r²SCAN run on LiGaTeO5 (P-1) finished: net magnetization = 0.00 μB per atom
r²SCAN run on Fe2SbO6 (P21) finished: mean atomic volume = 10.7 A^3/atom
r²SCAN+rVV10 run on K2SbAs3Te2 (P1) finished: formation energy from the elements = -0.51 eV/atom
r²SCAN run on ScIr3B2 (P6/mmm), spin polarization neglected finished: shear modulus G = 146 GPa, Young modulus = 373 GPa
PBE run on LaZn2 (P6/mmm) finished: net magnetization = 0.00 μB per atom
r²SCAN+rVV10 run on CaSc2I6 (P312) finished: volumetric mass density = 4.51 g/cm³, energy of cohesion = 3.60 eV/atom
r²SCAN+rVV10 run on BOCl (Pca21), spin polarization neglected finished: shear modulus G = 40.6 GPa, Young modulus = 99.5 GPa
HSE06 run on NbNBr (R-3m) finished: theoretical energy gap = 0.00 eV